r²SCAN gives RbBiSiS4 (space group P21/c, monoclinic) a bulk modulus B_0 of 18 GPa.
r²SCAN gives SrTe3O8 (space group P42/m, tetragonal) a bulk modulus B_0 of 97 GPa.
r²SCAN predicts that Ca4Bi3 (space group I-43d, cubic) has a bulk modulus B_0 of 37 GPa.
r²SCAN predicts that Y3Cu2Ga (space group P-3m1, trigonal) has a bulk modulus B_0 of 73 GPa.
r2SCAN+U gives FeIn(BO3)2 (space group R-3, rhombohedral) a bulk modulus B_0 of 185 GPa.
r2SCAN+rVV10 gives MgZnS2 (space group Pna21) a bulk modulus B_0 of 70 GPa.
r2SCAN+rVV10 gives BaSn2Bi (space group Cm, monoclinic) a bulk modulus B_0 of 34 GPa.
r2SCAN+rVV10 gives Pd5Au2Sn (space group I4/mmm, tetragonal) a bulk modulus B_0 of 179 GPa.
r²SCAN gives KNb4O6 (space group P4/mmm) a bulk modulus B_0 of 197 GPa.
r²SCAN predicts that BaGdPd2P2 (space group P63/mmc, hexagonal) has a bulk modulus B_0 of 92 GPa.
r2SCAN+rVV10 gives Cs2NaAsBr6 (space group Fm-3m, cubic) a bulk modulus B_0 of 22 GPa.
r²SCAN predicts that Ti4GaAlN2 (space group P-6m2) has a bulk modulus B_0 of 169 GPa.
r²SCAN gives V7Rh (space group Im-3m, cubic) a bulk modulus B_0 of 213 GPa.
GGA-PBEsol predicts that MgCrFe2B4 (space group Pmmm, orthorhombic) has a bulk modulus B_0 of 191 GPa.
r2SCAN+rVV10 predicts that NiZnSn (space group F-43m, cubic) has a bulk modulus B_0 of 114 GPa.
r²SCAN predicts that RbDyO2 (space group R-3m, rhombohedral) has a bulk modulus B_0 of 90 GPa.